Formula	System	Functional	Remark	Reverse barrier [eV]
Ge(001)-(2×1) with all other surface sites capped by Cl	reaction Si3H8(g) → Si2H5* + SiH3* (dissociative adsorption) at the two atoms of one dimer (bare Ge and bare Ge), 2.56 nm² cell	rev-vdW-DF2//r²SCAN+rVV10	r2SCAN+rVV10 missed its lab check on barriers; one fragment hasn't reached its own site; other bonds change too	0.09